First-principles data

We ran TASK on LuGeNO2 in Imma (on the lattice of LaGeNO2) and found that its calculated smallest direct gap is 1.818 eV.

We ran HISS on Sr4PbSe5 in I4/m (on the lattice of Sr4PbS5) and found that its calculated smallest direct gap is 2.839 eV.

We ran HSE06+D3(BJ) on orthorhombic SnCl$_3$Br in #31 and found that its calculated smallest direct gap is 4.354 eV.

When CuHg2InTeS3 in P1 is calculated with r2SCAN+SOC (remark: doubtful: the gap is so narrow that the bands may be crossed or inverted), the calculated smallest direct gap is 0.050 eV.

When cubic Hf$_3$GeO$_8$ in #215 is calculated with HSE06, the calculated smallest direct gap is 6.152 eV.

We ran HSE12 on orthorhombic indium gallium aluminum arsenide (InGa$_3$Al$_2$As$_6$) in #25 and found that its calculated smallest direct gap is 1.690 eV.

We ran HSE06 on Sr2YSbO6 in C2/m and found that its calculated smallest direct gap is 5.896 eV.

When orthorhombic Ga$_2$CaS$_2$Se$_2$ in #66 is calculated with optB88-vdW, the calculated smallest direct gap is 2.133 eV.

When rhombohedral ordered Al$_{0.2}$Ga$_{0.8}$As in #160 is calculated with r2SCAN, the calculated smallest direct gap is 1.127 eV. In experiments on Al0.2Ga0.8As (alloy, F-43m), the band gap is 1.7 eV (film, host layers of quantum well solar cell).

When orthorhombic calcium zinc oxide (CaZn$_3$O$_4$) in #38 is calculated with LDA, the calculated smallest direct gap is 1.254 eV.

We ran r2SCAN+rVV10 on tetragonal Cs$_4$FrHBr$_4$ in #87 (ε_[100] = +1.5%, uniaxial) and found that its calculated smallest direct gap is 3.650 eV.

When trigonal Zn$_3$CdS$_3$Te in #156 (ε_[1$\bar{1}$00] = -0.75%, uniaxial) is calculated with optB88-vdW (remark: doubtful: the gap is so narrow that the bands may be crossed or inverted), the calculated smallest direct gap is 0.082 eV.